Computed values

Q: What does HSE06 on r2SCAN geometries give for an O atom (neighbours Zn at 1.96 Å (which has 4 O), Zn at 1.99 Å (3 O), Zn at 2.06 Å (4 O), Zn at 2.10 Å (5 O); 2.49 Å from the defect) at an O vacancy (charge 0; the missing O was bonded to 1 Ga and 2 Zn; nearest metals Zn at 1.6 Å, Zn at 1.6 Å, Ga at 1.6 Å, Zn at 3.2 Å and Zn at 3.4 Å) in non-crystalline Ga-Zn oxide of metal composition Ga:Zn = 1:5 (remark: such values missed their lab check; a learned potential made the glass)?
A: The C_Q(¹⁷O) is 3.88 MHz and the ηQ is 0.60.

Task: estimate the HSE06 result for vanadium at the B position in B1 N1 [No. 216] (charge -1, spin 3/2, about C3v symmetry, nucleus: N with 3 B at 1.50 Å and 1 V at 1.85 Å, 1.85 Å from the atom with the most spin).
Answer: isotropic hyperfine parameter A_iso of ¹⁴N -2.13 MHz, dipolar hyperfine coupling T of ¹⁴N (A∥ = A_iso + 2T) 0.64 MHz, ¹⁴N nuclear quadrupole coupling constant -3.48 MHz, quadrupolar asymmetry parameter ηQ 0.00, site spin magnetisation (Voronoi-cell integration) 0.046 electrons and s-orbital spin population in the atom's PAW sphere -0.002 electrons